DFT results

Crystal & Space group & Case & measured & Theory & Result \\
\hline
Y$_{4}$RuNi$_{3}$ & I4/mmm, tetragonal & biaxially strained by +1.5% in the (001) plane & - & r2SCAN meta-GGA & lattice parameter along the a axis 4.843 angstrom; cell parameter along the c axis 26.71 angstrom; calculated density 6.709 g/cm³; avg. NN distance r$_{NN}$ 2.930 angstrom; shortest Ni–neighbor distance in the first coordination shell 2.921 angstrom; distance from nickel to the furthest atom in its first coordination sphere 2.957 angstrom \\
Hf$_{2}$Pt$_{2}$Co$_{2}$ZnGa & P$\bar{4}$m2, tetragonal & under an applied pressure of 3 GPa & - & DFT (PBEsol) & lattice parameter along the a axis 4.390 angstrom; cell parameter along the c axis 6.078 angstrom; calculated density 14.18 g/cm³; avg. NN distance r$_{NN}$ 2.667 angstrom; shortest Hf–neighbor distance in the first coordination shell 2.666 angstrom; distance from hafnium to the furthest atom in its first coordination sphere 2.673 angstrom \\
LaLuO3 & P3m1 & +1.5% uniaxial strain along [11-20] & - & DFT (PBEsol) & lattice parameter along the a axis 3.727 angstrom; cell parameter along the c axis 5.871 angstrom; calculated density 8.395 g/cm³; avg. NN distance r$_{NN}$ 2.265 angstrom; shortest O–neighbor distance in the first coordination shell 2.142 angstrom; distance from oxygen to the furthest atom in its first coordination sphere 3.095 angstrom \\
SrCuMnGe2 & I-4m2 & +3% uniaxial strain along [001] & - & DFT (PBEsol) & lattice parameter along the a axis 4.170 angstrom; cell parameter along the c axis 10.75 angstrom; calculated density 6.241 g/cm³; avg. NN distance r$_{NN}$ 2.622 angstrom; shortest Mn–neighbor distance in the first coordination shell 2.463 angstrom; distance from manganese to the furthest atom in its first coordination sphere 2.463 angstrom \\
La5ScSb6 & C2/m & - & - & r2SCAN meta-GGA & lattice parameter along the a axis 7.910 angstrom; cell parameter along the b axis 13.70 angstrom; cell parameter along the c axis 7.915 angstrom; calculated density 6.039 g/cm³; avg. NN distance r$_{NN}$ 3.154 angstrom; lattice parameter β (conventional cell) 109.6 ° \\
HfZr2S4Se2 & P-3m1 & - & - & r2SCAN+D3(BJ) & lattice parameter along the a axis 3.690 angstrom; cell parameter along the c axis 17.88 angstrom; calculated density 5.096 g/cm³; avg. NN distance r$_{NN}$ 2.581 angstrom \\
SrMgO4 & C2 & +1.5% biaxial strain in the (100) plane & - & HSE06 hybrid DFT & lattice parameter along the a axis 6.439 angstrom; cell parameter along the b axis 3.875 angstrom; cell parameter along the c axis 6.745 angstrom; calculated density 3.890 g/cm³; avg. NN distance r$_{NN}$ 1.753 angstrom; shortest O–neighbor distance in the first coordination shell 1.477 angstrom \\
Zn$_{4}$P$_{6}$N$_{12}$S & I$\bar{4}$3m, cubic & uniaxial [111] strain of -3% & unstrained Zn4P6N12S (cubic, I-43m): a = 8.204 Å; unstrained Zn4P6N12S (cubic, I-43m): density = 3.86 g/cm³ (X-ray density from lattice parameter) & r2SCAN meta-GGA & lattice parameter along the a axis 8.129 angstrom; calculated density 4.007 g/cm³; avg. NN distance r$_{NN}$ 1.717 angstrom; shortest P–neighbor distance in the first coordination shell 1.616 angstrom; distance from phosphorus to the furthest atom in its first coordination sphere 1.629 angstrom; average transverse strain 0.760 % \\